First-principles data

MgPd2PtO6 in Cmmm, interstitial Mg by r2SCAN with HSE06 band edges (remark: further charges may be stable) -> transition level above valence band (+2/+1) 0.40 eV, transition level below conduction band (+2/+1) 0.09 eV, transition level above valence band (+1/0) 0.47 eV, transition level below conduction band (+1/0) 0.02 eV
hafnium zirconate in No. 7, Hf vacancy complexed with substitutional Si on the Hf site, ordered alloy phase by r2SCAN (remark: Si_Hf–v_Hf(+1) can rearrange into a lower defect; the host may rearrange around Si_Hf–v_Hf(+1); a lower state of Si_Hf–v_Hf(+1) may be missing; v_Hf(0) can rearrange into a lower defect; the host may rearrange around v_Hf(0); v_Hf can rearrange into a lower defect) -> binding energy (positive if they attract) (Si_Hf(+1) + v_Hf(0) → Si_Hf–v_Hf(+1)) 1.40 eV
Sr3CaO4 in No. 65, substitutional Cl on the O site, 4h position, fractional coordinates 0.26, 0, 0.5 by r2SCAN with HSE06 band edges -> transition level above valence band (+1/0) 4.79 eV, transition level below conduction band (+1/0) 0.02 eV
4H-carborundum, H at an interstitial site complexed with substitutional Mg on the Si site by HSE06 -> binding energy (positive if they attract) (Mg_Si(0) + H_i(+1) → Mg_Si–H_i(+1)) 1.45 eV, binding energy (positive if they attract) (Mg_Si(-1) + H_i(+1) → Mg_Si–H_i(0)) 1.89 eV, binding energy (positive if they attract) (Mg_Si(-2) + H_i(+1) → Mg_Si–H_i(-1)) 2.40 eV
β-tungstic oxide in No. 60, substitutional Mo on the W site by r2SCAN with HSE06 band edges (remark: Its formation energy is below zero at every Fermi level, so either the crystal takes up this defect in bulk, or a competing phase that would limit it isn't listed) -> unpaired electrons (charge +3) 1, unpaired electrons (charge +2) 0.00, unpaired electrons (charge 0) 0.00
Sb4Se3S3 in Pmc21, neutral S vacancy, site 2b at 0.5 0.45 0.27, S-rich by r2SCAN+rVV10 -> unrelaxed formation energy 2.14 eV, change of net moment 0.0 μB
NaP15(1-11) surface in No. 2, top layer 3 P, then 3 P and 3 P by r2SCAN+rVV10 -> surface energy 0.18 J/m2
TiPtSi(001) surface in No. 62, top layer Ti, then Si by r2SCAN -> outer atoms move out from slab middle (Ti) -0.16 Å
sanbornite (barium disilicate), (210) surface plane, top layer a half-occupied layer of O, then O and Ba, from the bulk band edges by r2SCAN -> ionization energy 7.30 eV
CaPdSi in No. 14, dilute As dopant by r2SCAN (remark: it replaces Si; with a chemical potential of -0.62 eV for the replaced atom) -> heat of solution from its element -1.18 eV
BaLa2Te4 in No. 62 by r2SCAN+rVV10 -> formation energy -1.94 eV/atom
Ti3Sn7O20 in No. 65, hole self-trapping by r2SCAN -> trapping energy 0.29 eV, level above valence band 1.28 eV, distortion energy 0.99 eV, hopping barrier 0.20 eV